{"formula": "gas-phase reaction W(C2Me2)(CO)5 → W(CO)5 + butyne", "case": "C2Me2: 2-butyne, butyne: 2-butyne", "xc": "ωB97M-V//PBE0-D3(BJ)", "remark": "this method missed its lab check", "BDE_298 [kJ mol⁻¹]": 131.3, "G(products) − G(reactants) at 298 K and 1 bar [kJ mol⁻¹]": 84, "G(products) − G(reactants) at 500 K and 1 bar [kJ mol⁻¹]": 51, "G(products) − G(reactants) at 700 K and 1 bar [kJ mol⁻¹]": 19}